DFT results

formula  case  method  remark  result
otherwise H-covered Si(001)-2×1  band of the symmetric Si-H stretch of SiH3 bonded to Ge (2 modes per cell) at the reacting site after the step Si2H6(g) → SiH3* + SiH3* (at the two atoms of one dimer (bare Ge and bare Ge)), 2.4 nm² cell  GGA-PBEsol  the product may have lower forms  harmonic vibrational frequency (intensity-weighted average) 2130 cm-1
NH2-functionalized (101) face of α-cristobalite SiO2 (4.9 groups/nm²)  band of the N-H stretch of weakly hydrogen-bonded NH2 bonded to Hf and Si (one mode per cell) at the reacting site after the step N-H* + Hf(NEtMe)4 → N-Hf(NEtMe)3* + HNEtMe, in-plane cell area of 1.6 nm²  r2SCAN+rVV10  such values missed their lab check in r2SCAN+rVV10; one of several forms of this termination; the product may have lower forms  harmonic frequency ω 3314 cm-1; harmonic wavenumber after deuteration (H → D) 2407 cm-1